DFT results

PBE run on Ba₂TiRuO₆ [#123] finished: polycrystalline shear wave velocity = 3.738 km/s, Debye temperature derived from elastic moduli = 525.8 K
PBEsol run on WO₃ [#221] finished: polycrystalline shear wave velocity = 4.329 km/s, Debye temperature derived from elastic moduli = 598.1 K; vs observed: WO3 (phase not stated): Debye temperature 380 K (1 to 55 K, calorimetric, heat capacity)
rev-vdW-DF2 run on BaPd2P2 [I4/mmm], started as I4/mmm finished: polycrystalline shear wave velocity = 2.495 km/s, Debye temperature derived from elastic moduli = 308.7 K
PBE+D4 run on Al₃As₂Sb [#119] finished: polycrystalline shear wave velocity = 3.052 km/s, Debye temperature derived from elastic moduli = 346.3 K
rigid-ion Morse (force field) run on Mg2TiSiO6 [R-3], R-3 order with 100% unlike pairs finished: polycrystalline shear wave velocity = 4.598 km/s, Debye temperature derived from elastic moduli = 713.0 K
PBEsol run on Al₆P₅N [#157] finished: polycrystalline shear wave velocity = 4.441 km/s, Debye temperature derived from elastic moduli = 559.4 K
PBEsol run on Cu2O [Pn-3m] (remark: doubtful) finished: polycrystalline shear wave velocity = 0.950 km/s, Debye temperature derived from elastic moduli = 138.8 K; vs observed: Debye temperature 187.8 K (cubic, single crystal, 293 K, from elastic constants, from Hill average of single-crystal elastic constants, ultrasonic pulse)
PET-OMAD-S (machine-learned potential) run on CuPt-ordered In₀.₅Ga₀.₅Sb [#160] finished: polycrystalline shear wave velocity = 2.019 km/s, Debye temperature derived from elastic moduli = 211.8 K
PBEsol run on Mg2CdCaS4 [Cm] finished: polycrystalline shear wave velocity = 2.037 km/s, Debye temperature derived from elastic moduli = 235.0 K
PBEsol run on SiPb [#216] finished: polycrystalline shear wave velocity = 2.018 km/s, Debye temperature derived from elastic moduli = 215.7 K
PET-OMat-S (machine-learned potential) run on SiSn [F-43m] finished: polycrystalline shear wave velocity = 2.896 km/s, Debye temperature derived from elastic moduli = 314.1 K
PET-OMat-S (machine-learned potential) run on CrNbVN₃ [#189] finished: polycrystalline shear wave velocity = 4.454 km/s, Debye temperature derived from elastic moduli = 685.4 K
LDA run on ZnAg₃ [#65] finished: polycrystalline shear wave velocity = 1.823 km/s, Debye temperature derived from elastic moduli = 246.1 K
PET-OMAD-S (machine-learned potential) run on Mg4SSeTe2 [Cm] finished: polycrystalline shear wave velocity = 1.929 km/s, Debye temperature derived from elastic moduli = 211.7 K
PET-OMat-S (machine-learned potential) run on Hf₃CN₂ [#65] finished: polycrystalline shear wave velocity = 3.504 km/s, Debye temperature derived from elastic moduli = 505.4 K
PBEsol run on B₅P₃As₂ [#160] finished: polycrystalline shear wave velocity = 6.073 km/s, Debye temperature derived from elastic moduli = 858.1 K
PBE run on NbW₂Mo [#6] finished: polycrystalline shear wave velocity = 2.863 km/s, Debye temperature derived from elastic moduli = 374.6 K
PBEsol run on MgZn₂S₂Se [#44] finished: polycrystalline shear wave velocity = 2.567 km/s, Debye temperature derived from elastic moduli = 309.1 K
PBE run on cubic spinel ZnIn₂O₄ finished: polycrystalline shear wave velocity = 2.998 km/s, Debye temperature derived from elastic moduli = 421.9 K
PET-OMAD-S (machine-learned potential) run on HfZrTiN₃ [#164], P-3m1 configuration, 33% heteroatomic pairs finished: polycrystalline shear wave velocity = 3.933 km/s, Debye temperature derived from elastic moduli = 588.1 K
LDA run on SnS₂ [#122] finished: polycrystalline shear wave velocity = 1.829 km/s, Debye temperature derived from elastic moduli = 206.9 K
PET-OMat-S (machine-learned potential) run on Y₂InN₃ [#12] finished: polycrystalline shear wave velocity = 3.512 km/s, Debye temperature derived from elastic moduli = 480.3 K
BLYP+D3 run on InAl₂Bi₃ [#156] (remark: doubtful: the k-mesh, or the interpolation on it, may be too coarse) finished: polycrystalline shear wave velocity = 1.639 km/s, Debye temperature derived from elastic moduli = 165.4 K
PBE run on Ga3P2As [I-4m2] finished: polycrystalline shear wave velocity = 3.286 km/s, Debye temperature derived from elastic moduli = 387.9 K
PBEsol+D3(BJ) run on CdInGaTe₄ [#16] finished: polycrystalline shear wave velocity = 1.709 km/s, Debye temperature derived from elastic moduli = 180.3 K
r2SCAN run on CSi₂O₆ [#5] finished: polycrystalline shear wave velocity = 4.829 km/s, Debye temperature derived from elastic moduli = 730.0 K
PBE+D3(BJ) run on GaBAsSb [#160] finished: polycrystalline shear wave velocity = 3.169 km/s, Debye temperature derived from elastic moduli = 380.3 K
PET-OMat-S (machine-learned potential) run on GaAlN2 [P3m1] finished: polycrystalline shear wave velocity = 5.038 km/s, Debye temperature derived from elastic moduli = 743.0 K
r2SCAN run on YHf₂Zr [#25] finished: polycrystalline shear wave velocity = 2.371 km/s, Debye temperature derived from elastic moduli = 269.4 K
PET-MAD-S 1.6 (machine-learned potential) run on 4H-Ge finished: polycrystalline shear wave velocity = 2.629 km/s, Debye temperature derived from elastic moduli = 305.4 K; vs observed: Ge (Fd-3m): transverse speed of sound 3.18 km/s (298 K, quasi-isotropic); Ge (diamond structure, Fd-3m): Debye temperature 370 K (approximate value)
r2SCAN run on Sc2AlN3 [Immm] finished: polycrystalline shear wave velocity = 6.217 km/s, Debye temperature derived from elastic moduli = 936.4 K
GFN1-xTB (tight binding) run on ordered Sn₀.₁₂₅Si₀.₈₇₅C [#156] finished: polycrystalline shear wave velocity = 5.829 km/s, Debye temperature derived from elastic moduli = 852.1 K